DFT results

crystal & case & functional & remark & activation energy relative to the separately adsorbed reactants [eV] \\
\hline
hydrogen abstraction from NH$_3$* by acac*, yielding NH$_2$* and Hacac*, on Ru(10$\bar{1}$5) & Hacac: acetylacetone (enol), acac: acetylacetonate & RPBE//rev-vdW-DF2 & - & 0.86 \\
reaction MoO2(acac)2* + O* → MoO2(CH3C(O)CHC(CH2)O)(acac)* + OH* on Mo(321) & acac: acetylacetonate & optB88-vdW//rev-vdW-DF2 & the same calculation in rev-vdW-DF2 missed its lab check; the barrier may be far too high, as the path may not begin at the reactant's lowest pose & 1.75 \\